Computed values

crystal & case & functional & remark & initial-state O 1s binding-energy shift (relative to its element's mean in the defect-free film) [eV] & initial-state O 1s binding-energy shift (relative to the same atom without the defect) [eV] \\
\hline
low-density amorphous structure of InGaZnO$_4$ at 5.53 grams per cubic centimetre & O atom (bonded to 3 In and 1 Zn; 3.86 Å from the defect) at interstitial H (charge +1; as a hydroxyl; nearest metals Zn at 2.4 Å, Ga at 2.5 Å, Ga at 2.5 Å, In at 2.6 Å and In at 3.0 Å) & DFT (r2SCAN) & not checked against measurements; a learned potential made the glass; without the cell's charged background, about 0.2 eV higher per unit of positive charge; with the core hole its sign may differ & 0.09 & 0.04 \\